GGA-PBEsol run on double perovskite Sr₂AlTaO₆ (space group Fm-3m), Re dopant on a Ta site, 1 in every 4 substituted finished: total spin moment per cell = 1.999 Bohr magnetons, maximum site-projected spin moment = 1.425 Bohr magnetons
GGA-PBEsol run on LiInSi₂O₆ (space group C2/c), Ga dopant on a Si site, 1 in every 8 substituted finished: total spin moment per cell = 1 Bohr magnetons, maximum site-projected spin moment = 0.313 Bohr magnetons
GGA-PBEsol run on BaCoS2O8 (space group C2/m), neutral Co interstitial, 36-atom cell finished: total spin moment per cell = 10 Bohr magnetons, maximum site-projected spin moment = 2.280 Bohr magnetons
DFT-LDA run on ordered Cd₀.₅Zn₀.₅Se (space group Pmn2₁), neutral Cd vacancy, 32 atoms per supercell (remark: doubtful: the moment doesn't fit the electron count, so bands are partly filled on this k-mesh) finished: total spin moment per cell = 0.650 Bohr magnetons, maximum site-projected spin moment = 0.099 Bohr magnetons
r2SCAN meta-GGA run on ordered Sn₀.₈Ge₀.₂S₀.₈Se₀.₂ (space group Cm), In dopant on a Sn site (site 1 of 4), 1 in every 12 substituted (remark: doubtful: the moment doesn't fit the electron count, so bands are partly filled on this k-mesh) finished: total spin moment per cell = 0.778 Bohr magnetons, maximum site-projected spin moment = 0.100 Bohr magnetons
r2SCAN meta-GGA run on FrMnF₃ (space group Pm-3m), Cr dopant on a Mn site, 1 in every 6 substituted finished: total spin moment per cell = 1 Bohr magnetons, maximum site-projected spin moment = 4.393 Bohr magnetons
TPSS run on ordered Li₂MnBr₃.₅Cl₀.₅ (space group Imm2), distant pair finished: total spin moment per cell = 20 Bohr magnetons, maximum site-projected spin moment = 4.475 Bohr magnetons
PBEsol+SOC run on As₂Se₃ (space group C2/m), Re dopant on an As site (6-fold site), 1 in every 12 substituted (remark: doubtful: the moment doesn't fit the electron count, so bands are partly filled on this k-mesh) finished: total spin moment per cell = 1.486 Bohr magnetons, maximum site-projected spin moment = 0.870 Bohr magnetons, largest magnitude of the atomic orbital moment μ_L = 0.109 Bohr magnetons
MS1 run on ordered Ga₂Se₁.₅Te₁.₅ (space group Cm), neutral Ga on the Te site (site 2 of 3), 30 atoms per supercell (remark: doubtful) finished: total spin moment per cell = 0.332 Bohr magnetons, maximum site-projected spin moment = 0.035 Bohr magnetons
vdW-DF2 run on Cs₂KIrH₆ (space group Fm-3m), neutral Cs vacancy, 40 atoms per supercell finished: total spin moment per cell = 1 Bohr magnetons, maximum site-projected spin moment = 0.189 Bohr magnetons
DFT-LDA run on Sc₂MnS₄ (space group C2/m), As dopant on a S site (4-fold site), 1 in every 16 substituted finished: total spin moment per cell = 0.910 Bohr magnetons, maximum site-projected spin moment = 4.522 Bohr magnetons
GGA-PBEsol run on cubic antiperovskite Ca₃GeO (space group Pm-3m), Cl dopant on a Ge site, 1 in every 8 substituted (remark: doubtful) finished: total spin moment per cell = 0.302 Bohr magnetons, maximum site-projected spin moment = 0.016 Bohr magnetons